{"formula": "initially bare monoclinic HfO2(-111), after replacing 10.7 O per nm² by 2 F each", "case": "reaction O(surface) + 2 HF(g) → 2 F(surface) + H2O(g), 1.31 nm² cell", "xc": "r2SCAN+rVV10", "remark": "not checked against measurements; a rebuilt layer, which a real surface needn't reach", "mean energy of reaction for building up this coverage from zero [eV]": -1.69, "mean reaction energy between 6.9 nm⁻² and this coverage [eV]": -1.28}